Computed values

Cs$_{3}$PrO$_{3}$(001) surface (C2/m) by r²SCAN => surface energy 0.25 J/m2
NaPt3O6 (Cmmm) by a search for hops corrected in HSE06 (with a learned potential, which alone relaxed some or all structures) => migration barrier for interstitial Cu along the easiest path, by HSE06 1.295 eV
BaAg$_{9}$Zn$_{2}$(110) surface (I4$_{1}$/amd), slab: large by RPBE (remark: relaxed again to a volume 8% larger than its try's) => adsorption energy of H by RPBE 0.021 eV
Ni(ClO4)2 (R-3) by r²SCAN+U+rVV10 => barrier to sliding 5.98 meV/Å², barrier to sliding, at the harder gap if there are two 5.98 meV/Å²